Formula, Symmetry, System, Functional, Remark, Result
ordered In0.5Al0.5P, No. 115, "Pb-for-Al substitution, Δμ_i = 0 for all elements, relative to the elemental phases", rev-vdW-DF2 with HSE06 band edges, not checked against measurements, defect formation energy at mid-gap 2.48 eV; lowest-formation-energy charge state at midgap 1 e
ordered Mg0.75Cd0.25Te, No. 215, "As interstitial, atomically ordered alloy, each species in equilibrium with its pure elemental phase", r²SCAN+rVV10 with HSE06 band edges, a lower state may be missing; not checked against measurements, defect formation energy at mid-gap 2.50 eV; lowest-formation-energy charge state at midgap 1 e
zinc-blende ZnSe, No. 216, "Mn interstitial, Δμ_i = 0 for all elements, relative to the elemental phases", rev-vdW-DF2 with HSE06 band edges, a lower state may be missing; not checked against measurements, defect formation energy at mid-gap 1.71 eV; lowest-formation-energy charge state at midgap 2 e
cubic La2O3, -, "Pb-for-La substitution, 8a site, 6-fold coordinated by O, average neighbour distance 2.45 Å, with elemental reservoirs", HSE06, a hybrid suits this metal reservoir poorly; not checked against measurements, "defect formation energy at mid-gap 6.71 eV; lowest-formation-energy charge state at midgap -1 e; defect formation energy ΔH_D,q (q = +1, E_F = E_V) 5.13 eV; defect formation energy ΔH_D,q (q = -1, E_F = E_V) 9.18 eV; defect formation energy ΔH_D,q (q = -2, E_F = E_V) 13.72 eV; defect formation energy ΔH_D,q (q = -3, E_F = E_V) 18.33 eV"
ferroelectric LiNbO3, -, "As-for-Li substitution, Δμ_i = 0 for all elements, relative to the elemental phases", HSE06, not checked against measurements, "defect formation energy at mid-gap 1.47 eV; lowest-formation-energy charge state at midgap 4 e; defect formation energy ΔH_D,q (q = +4, E_F = E_V) -8.79 eV; defect formation energy ΔH_D,q (q = +2, E_F = E_V) -2.61 eV"
ferroelectric LiTaO3, No. 161, "Co-for-Ta substitution, Δμ_i = 0 for all elements, relative to the elemental phases", rev-vdW-DF2 with HSE06 band edges, not checked against measurements, defect formation energy at mid-gap 8.15 eV; lowest-formation-energy charge state at midgap -2 e
GaAlSb2, P-4m2, "Ca on Ga's site, an ordered alloy, with the pure elements as reservoirs", HSE06, not checked against measurements, "defect formation energy at mid-gap 0.25 eV; lowest-formation-energy charge state at midgap -1 e; defect formation energy ΔH_D,q (q = 0, E_F = E_V) 0.77 eV; defect formation energy ΔH_D,q (q = -1, E_F = E_V) 0.80 eV"
rutile GeO2, No. 136, "Mn-for-Ge substitution, Δμ_i = 0 for all elements, relative to the elemental phases", HSE06, a hybrid suits this metal reservoir poorly; not checked against measurements, "defect formation energy at mid-gap -0.32 eV; lowest-formation-energy charge state at midgap 0.00 e; defect formation energy ΔH_D,q (q = 0, E_F = E_V) -0.32 eV; defect formation energy ΔH_D,q (q = -1, E_F = E_V) 2.15 eV"
zinc-blende GaP, F-43m, "interstitial Ag, with the pure elements as reservoirs", HSE06, a lower state may be missing; not checked against measurements, "defect formation energy at mid-gap 2.70 eV; lowest-formation-energy charge state at midgap 1 e; defect formation energy ΔH_D,q (q = +1, E_F = E_V) 1.57 eV"
molybdite (MoO3), -, "Au-for-Mo substitution, Δμ_i = 0 for all elements, relative to the elemental phases", r²SCAN+rVV10 with HSE06 band edges, not checked against measurements, defect formation energy at mid-gap 10.51 eV; lowest-formation-energy charge state at midgap 0.00 e
luzonite Ga0.75Al0.25As, -, "Cd-for-Al substitution, atomically ordered alloy, each species in equilibrium with its pure elemental phase", HSE06, not checked against measurements, "defect formation energy at mid-gap 1.30 eV; lowest-formation-energy charge state at midgap -1 e; defect formation energy ΔH_D,q (q = 0, E_F = E_V) 1.90 eV; defect formation energy ΔH_D,q (q = -1, E_F = E_V) 2.13 eV"
ordered Mg0.125Zn0.875Se, No. 216, "Li-for-Mg substitution, atomically ordered alloy, each species in equilibrium with its pure elemental phase", rev-vdW-DF2 with HSE06 band edges, not checked against measurements, defect formation energy at mid-gap 0.64 eV; lowest-formation-energy charge state at midgap -1 e
BN, No. 216, "Bi-for-B substitution, Δμ_i = 0 for all elements, relative to the elemental phases", rev-vdW-DF2 with HSE06 band edges, not converged with the cell's size; not checked against measurements, defect formation energy at mid-gap 17.02 eV; lowest-formation-energy charge state at midgap 1 e
BiSbTe3, No. 10, "Li-for-Sb substitution, atomically ordered alloy, each species in equilibrium with its pure elemental phase", r²SCAN+rVV10 with HSE06 band edges, an unsure finite-size correction; not checked against measurements, defect formation energy at mid-gap -1.40 eV; lowest-formation-energy charge state at midgap -2 e
inverse spinel Zn2SnO4, No. 91, "Ru-for-Sn substitution, Δμ_i = 0 for all elements, relative to the elemental phases", HSE06, a hybrid suits this metal reservoir poorly; not checked against measurements, "defect formation energy at mid-gap 1.97 eV; lowest-formation-energy charge state at midgap 1 e; defect formation energy ΔH_D,q (q = +1, E_F = E_V) 0.32 eV; defect formation energy ΔH_D,q (q = 0, E_F = E_V) 2.04 eV; defect formation energy ΔH_D,q (q = -1, E_F = E_V) 5.11 eV"
zircon-type ZrSiO4, -, "C-for-O substitution, Δμ_i = 0 for all elements, relative to the elemental phases", r²SCAN with HSE06 band edges, not checked against measurements, defect formation energy at mid-gap 8.89 eV; lowest-formation-energy charge state at midgap 0.00 e
YAl3N4, No. 8, "Au-for-Al substitution, ordered alloy, Wyckoff position 2a, coordinated by 4 N at an average distance of 1.96 Å, chemical potentials referenced to the elemental phases", r²SCAN with HSE06 band edges, not checked against measurements, defect formation energy at mid-gap 5.51 eV; lowest-formation-energy charge state at midgap -2 e
Si2CN4, No. 41, "Ru-for-C substitution, Δμ_i = 0 for all elements, relative to the elemental phases", rev-vdW-DF2 with HSE06 band edges, not converged with the cell's size; not checked against measurements, defect formation energy at mid-gap 4.84 eV; lowest-formation-energy charge state at midgap -1 e
cristobalite-like GeSe2, I-42d, "Pt on Ge's site, with the pure elements as reservoirs", r²SCAN+rVV10 with HSE06 band edges, not checked against measurements, defect formation energy at mid-gap 1.73 eV; lowest-formation-energy charge state at midgap -1 e
ordered Mg0.5Zn0.5Se, No. 115, "Sr-for-Mg substitution, atomically ordered alloy, each species in equilibrium with its pure elemental phase", HSE06, not checked against measurements, "defect formation energy at mid-gap -0.17 eV; lowest-formation-energy charge state at midgap 0.00 e; defect formation energy ΔH_D,q (q = 0, E_F = E_V) -0.17 eV"
ordered Mg0.5Zn0.5O, No. 26, "Ru-for-Mg substitution, atomically ordered alloy, each species in equilibrium with its pure elemental phase", rev-vdW-DF2 with HSE06 band edges, not checked against measurements, defect formation energy at mid-gap 6.17 eV; lowest-formation-energy charge state at midgap 2 e
ordered In0.25Al0.75P, No. 215, "S-for-P substitution, atomically ordered alloy, each species in equilibrium with its pure elemental phase", rev-vdW-DF2 with HSE06 band edges, not checked against measurements, defect formation energy at mid-gap -0.59 eV; lowest-formation-energy charge state at midgap 1 e
1T-HfS2, -, "Er-for-Hf substitution, Δμ_i = 0 for all elements, relative to the elemental phases", HSE06, a hybrid suits this metal reservoir poorly; the guest's 4f shell is frozen; not checked against measurements, "defect formation energy at mid-gap 0.12 eV; lowest-formation-energy charge state at midgap -1 e; defect formation energy ΔH_D,q (q = -1, E_F = E_V) 1.05 eV"
PbZrO3, Pbam, "Ta on Zr's site, with the pure elements as reservoirs", r²SCAN with HSE06 band edges, not checked against measurements, defect formation energy at mid-gap 0.73 eV; lowest-formation-energy charge state at midgap 1 e